First-principles data

Compound; System; Method; Remark; Result
interstitial O in amorphous In-Zn-O with an In/Zn atomic ratio of 1/5; at a site where it rests at charge 0 as a peroxide ion, with O bonded to Zn at 1.96 Å, Zn at 2.01 Å, Zn at 2.17 Å, and O bonded to Zn at 2.05 Å, In at 2.20 Å; HSE06 (relaxed in HSE06); "a learned potential made the glass; not checked against measurements, and a related check on crystals missed; one site in one model; a lower form of another sort isn't counted"; "acceptor level (0/−) below Ec 0.19 eV; double acceptor level (−/2−) below Ec 1.02 eV; acceptor level (0/−) above Ev 1.83 eV; double acceptor level (−/2−) above Ev 0.99 eV"
bare (111) face of platinum; "HfCl4 adsorbed on a full inhibitor layer of trimethoxy(propyl)silane (bound by Si(nPr)(OMe)3 → SiC6H15O3* + ½ H2; 1.8 per nm²), 1.67 nm² supercell, gas pressure 10 Pa"; transition-state theory on optB88-vdW//r2SCAN+rVV10; "not checked against measurements; with estimated vibrations"; log10(equilibrium coverage) of the molecularly adsorbed species at 250 °C, as a fraction of sites and with reactions neglected -0.2
amorphous Si3N4 with 4.3 NH2 and 4.3 NH per nm²; "reaction Ru(PhEt)(Et-chd) → Ru(PhEt)* + Et-chd (Ru(PhEt)(Et-chd) = (1-ethyl-1,4-cyclohexadiene)(ethylbenzene)ruthenium) at a full inhibitor layer of acetic acid (bound by AcOH + NH2* → C2H3O2* + NH3; 4.3 per nm²), less one molecule per cell,, 1.16 nm² cell, gas at 10 Pa"; transition-state theory on optB88-vdW//r2SCAN+rVV10; "not checked against measurements; crowded by its periodic images; from a constrained structure, not a true saddle; its edge-sharing tetrahedra may be unusually reactive; one patch of a glass that a learned potential made; the slab has a lower form; with estimated vibrations"; "kB T² d ln k/dT for the reaction from the adsorbed state at 250 °C 1.99 eV; log10[k(250 °C)/s⁻¹] for the adsorbed precursor state reacting -3.2"
fluorinated (-111)-oriented slab of monoclinic ZrO2 with 18.0 × 10¹⁴ fluorine atoms per cm²; reaction Zr(C2H5)3* + F* + C2H6(g) → Zr(C2H5)4* + HF(g) at a top Zr atom (originally bonded to already come out onto the surface, 6.4 Å from its site, and has 6 F), 1.33 nm² cell of a rebuilt version of the surface; r2SCAN+rVV10; "not checked against measurements; includes a rearrangement of the surface; the surface has many rebuilt forms, and lower ones may exist; the surface is metastable, as it has a lower form"; reaction energy of the ligand's uptake 2.94 eV